r²SCAN+rVV10 gives a P atom (in Cl2P; bonded to 2 Cl, and to O of the surface) of reacted PCl3 (split into Cl2P (on O and Zr) and Cl (on Zr)) on bare (-111) surface of monoclinic ZrO<sub>2</sub> (surface coverage 0.75 nm⁻²) (remark: other products may be lower) a shortest P–Cl bond length of 2.18 Å, a maximum P–Cl bond length of 2.19 Å, a distance from adsorbate P to the bonded surface O atom of 1.55 Å and a vertical distance above the highest heavy atom of the adsorbate-free surface of 1.6 Å.